r²SCAN with half a core hole gives an O atom (neighbours Ga at 1.88 Å (which has 4 O), Ga at 1.93 Å (5 O), Zn at 1.94 Å (4 O)) in a-GaZnO (Ga:Zn = 2:1) (defect-free, quenched sample 6, 1 eV broadening, energy scale calibrated to ZnO's measured peak) (remark: such values missed their lab check; a learned potential made the glass) an O K-edge absorption onset at a cross section of 0.25 Mb of 532.49 eV, a normalized first moment of the O K-edge XAS spectrum over 528–548 eV of 539.03 eV, a X-ray absorption peak energy Ep (O K edge, 1st of 2 peaks) of 534.8 eV and a position of the 2nd of 2 oxygen K-edge absorption peaks of 540.1 eV.
r²SCAN with half a core hole predicts that an O atom (of a hydroxyl; neighbours Ga at 1.92 Å (which has 4 O), In at 2.17 Å (6 O), In at 2.46 Å (6 O); H at 0.998 Å; 1.0 Å from the defect) at interstitial H (charge +1; as a hydroxyl; nearest metals Ga at 2.5 Å, In at 2.6 Å, Ga at 2.6 Å, In at 2.7 Å and In at 2.8 Å) in amorphous multicomponent oxide with In, Ga and Zn cations in a mole ratio of 3:2:1 (1 eV broadening, energy scale calibrated to ZnO's measured peak) (remark: such values missed their lab check; a learned potential made the glass) has an O K-edge absorption onset at a cross section of 0.25 Mb of 534.09 eV, a normalized first moment of the O K-edge XAS spectrum over 528–548 eV of 540.24 eV, a X-ray absorption peak energy Ep (O K edge, 1st of 2 peaks) of 536.1 eV and a position of the 2nd of 2 oxygen K-edge absorption peaks of 540.6 eV.
r²SCAN with a full core hole predicts that an O atom (neighbours Ga at 1.91 Å (which has 4 O), Ga at 2.00 Å (5 O), In at 2.18 Å (5 O), In at 2.33 Å (6 O)) in a-InGaO (In:Ga = 1:5) (defect-free, quenched sample 5, 1 eV broadening, energy scale calibrated to ZnO's measured peak) (remark: such values missed their lab check; a learned potential made the glass) has an O K-edge absorption onset at a cross section of 0.25 Mb of 532.71 eV, a normalized first moment of the O K-edge XAS spectrum over 528–548 eV of 538.37 eV, a X-ray absorption peak energy Ep (O K edge, 1st of 4 peaks) of 534.3 eV, a position of the 2nd of 4 oxygen K-edge absorption peaks of 536.4 eV, a position of the 3rd of 4 oxygen K-edge X-ray absorption peaks of 538.1 eV and an O K-edge XANES peak energy (peak 4 of 4) of 542.2 eV.
LAK with a full core hole on r²SCAN geometries predicts that an O atom (neighbours Ga at 1.85 Å (which has 4 O), Zn at 2.02 Å (4 O), Zn at 2.07 Å (4 O), Zn at 2.15 Å (5 O)) in a-GaZnO (Ga:Zn = 1:2) (defect-free, quenched sample 3, 1 eV broadening, energy scale calibrated to ZnO's measured peak) (remark: such values missed their lab check; a learned potential made the glass) has an O K-edge absorption onset at a cross section of 0.25 Mb of 532.40 eV, a normalized first moment of the O K-edge XAS spectrum over 528–548 eV of 538.50 eV, a X-ray absorption peak energy Ep (O K edge, 1st of 4 peaks) of 534.4 eV, a position of the 2nd of 4 oxygen K-edge absorption peaks of 536.7 eV, a position of the 3rd of 4 oxygen K-edge X-ray absorption peaks of 543.0 eV and an O K-edge XANES peak energy (peak 4 of 4) of 546.4 eV.
LAK with a full core hole on r²SCAN geometries predicts that an O atom (neighbours Ga at 1.81 Å (which has 4 O), Zn at 1.95 Å (4 O), In at 2.05 Å (5 O)) in amorphous multicomponent oxide with In, Ga and Zn cations in a mole ratio of 1:1:2 (defect-free, quenched sample 6, 1 eV broadening, energy scale calibrated to ZnO's measured peak) (remark: such values missed their lab check; a learned potential made the glass) has an O K-edge absorption onset at a cross section of 0.25 Mb of 531.81 eV, a normalized first moment of the O K-edge XAS spectrum over 528–548 eV of 538.93 eV, a X-ray absorption peak energy Ep (O K edge, 1st of 3 peaks) of 533.1 eV, a position of the 2nd of 3 oxygen K-edge absorption peaks of 537.8 eV and a position of the 3rd of 3 oxygen K-edge X-ray absorption peaks of 540.0 eV.
r²SCAN with a full core hole gives the mean spectrum of 8 random O atoms in amorphous multicomponent oxide with In, Ga and Zn cations in a mole ratio of 2:3:1 (defect-free, quenched sample 7, 1 eV broadening, energy scale calibrated to ZnO's measured peak) (remark: such values missed their lab check; a learned potential made the glass) an O K-edge absorption onset at a cross section of 0.25 Mb of 532.08 eV, a normalized first moment of the O K-edge XAS spectrum over 528–548 eV of 538.49 eV, a X-ray absorption peak energy Ep (O K edge, 1st of 2 peaks) of 534.0 eV and a position of the 2nd of 2 oxygen K-edge absorption peaks of 537.0 eV.
LAK with a full core hole on r²SCAN geometries predicts that the mean spectrum of 8 random O atoms in amorphous multicomponent oxide with In, Ga and Zn cations in a mole ratio of 1:1:4 (defect-free, quenched sample 5, 1 eV broadening, energy scale calibrated to ZnO's measured peak) (remark: such values missed their lab check; a learned potential made the glass) has an O K-edge absorption onset at a cross section of 0.25 Mb of 531.89 eV, a normalized first moment of the O K-edge XAS spectrum over 528–548 eV of 538.51 eV and an O K-edge absorption peak energy (single peak) of 534.2 eV.
LAK with a full core hole on r²SCAN geometries predicts that an O atom (neighbours Ga at 1.94 Å (which has 4 O), In at 2.17 Å (5 O), In at 2.18 Å (6 O), In at 2.24 Å (6 O)) in a-InGaO (In:Ga = 2:1) (defect-free, quenched sample 5, rearranged to a lower form, 1 eV broadening, energy scale calibrated to ZnO's measured peak) (remark: such values missed their lab check; a learned potential made the glass) has an O K-edge absorption onset at a cross section of 0.25 Mb of 532.23 eV, a normalized first moment of the O K-edge XAS spectrum over 528–548 eV of 538.51 eV, a X-ray absorption peak energy Ep (O K edge, 1st of 2 peaks) of 533.7 eV and a position of the 2nd of 2 oxygen K-edge absorption peaks of 539.7 eV.
LAK with a full core hole on r²SCAN geometries predicts that a random O atom in amorphous-phase Ga2O3 (defect-free) (remark: such values missed their lab check; a learned potential made the glass) has a photon energy at which the O K-edge absorption cross-section rises to 0.25 Mb (mean of the 5 sites where the absorber is bonded to 4 Ga, 1 eV broadening, calibrated on the experimental ZnO peak) of 532.80 eV, a centre of gravity of the oxygen K-edge absorption spectrum over 528–548 eV, with 1 eV broadening and calibration to the measured peak of ZnO, averaged across 64 sites of 538.91 eV, a spectral centre of mass of the O K-edge absorption (528 to 548 eV, 1 eV smearing, calibrated using the measured peak of ZnO, minimum among 64 sites) of 538.20 eV, a normalized first moment of the O K-edge XAS over 528–548 eV (1 eV broadening, energy axis aligned to the experimental ZnO peak, highest of 64 sites) of 539.35 eV, an O K-edge centroid scatter (1σ, 64 sites) of 0.24 eV and a centre of gravity of the oxygen K-edge absorption spectrum over 528–548 eV, with 1 eV broadening and calibration to the measured peak of ZnO, averaged across the 3 sites with 2 Ga as bonded neighbours of 538.34 eV.
LAK with a full core hole on r²SCAN geometries gives a random O atom in amorphous multicomponent oxide with In, Ga and Zn cations in a mole ratio of 3:1:2 (defect-free) (remark: such values missed their lab check; a learned potential made the glass) a ⟨E_onset⟩ of the O K edge (mean of 56 sites, σ_abs = 0.25 Mb, broadening 1 eV, aligned to exp. ZnO peak) of 531.76 eV, an onset energy E_onset of the O K absorption edge at 0.25 Mb (smallest of 56 site values, 1 eV broadening, calibrated against the measured ZnO peak) of 530.82 eV, a max E_onset of the O K edge (56 sites, σ_abs = 0.25 Mb, broadening 1 eV, aligned to exp. ZnO peak) of 532.84 eV, a spread (1 s.d.) of the X-ray absorption onset at the oxygen K edge among 56 sites of 0.45 eV, a mean E_onset at the O K edge (3 sites bonded to 2 In + 1 Ga, threshold 0.25 Mb, broadening 1 eV, calibrated to expt. ZnO peak) of 531.71 eV and an onset energy E_onset of the O K absorption edge at 0.25 Mb (average of the 4 sites with a first coordination shell of 2 In, 1 Ga and 1 Zn, 1 eV broadening, calibrated against the measured ZnO peak) of 532.05 eV.
LAK with a full core hole on r²SCAN geometries gives an O atom (neighbours In at 2.06 Å (which has 5 O), Zn at 2.07 Å (5 O), In at 2.19 Å (6 O), In at 2.55 Å (6 O)) in amorphous InGaZnO4 generated with a cooling rate of 3 K/ps (defect-free, quenched sample 6, 1 eV broadening, energy scale calibrated to ZnO's measured peak) (remark: such values missed their lab check; a learned potential made the glass) an O K-edge absorption onset at a cross section of 0.25 Mb of 531.41 eV, a normalized first moment of the O K-edge XAS spectrum over 528–548 eV of 538.21 eV, a X-ray absorption peak energy Ep (O K edge, 1st of 4 peaks) of 534.2 eV, a position of the 2nd of 4 oxygen K-edge absorption peaks of 536.7 eV, a position of the 3rd of 4 oxygen K-edge X-ray absorption peaks of 543.0 eV and an O K-edge XANES peak energy (peak 4 of 4) of 544.8 eV.
r²SCAN with half a core hole gives an O atom (neighbours Ga at 1.83 Å (which has 4 O), Ga at 1.90 Å (3 O), Zn at 1.99 Å (4 O); 3.01 Å from the defect) at an O vacancy (charge 0; the missing O was bonded to 2 Ga and 1 Zn; nearest metals Ga at 1.6 Å, Ga at 1.8 Å, Zn at 2.5 Å, Ga at 3.0 Å and Ga at 3.3 Å) in amorphous Ga-Zn oxide (Ga:Zn = 5:1) (1 eV broadening, energy scale calibrated to ZnO's measured peak) (remark: such values missed their lab check; a learned potential made the glass) an O K-edge absorption onset at a cross section of 0.25 Mb of 531.90 eV, a normalized first moment of the O K-edge XAS spectrum over 528–548 eV of 539.21 eV, a X-ray absorption peak energy Ep (O K edge, 1st of 3 peaks) of 535.0 eV, a position of the 2nd of 3 oxygen K-edge absorption peaks of 540.4 eV and a position of the 3rd of 3 oxygen K-edge X-ray absorption peaks of 544.1 eV.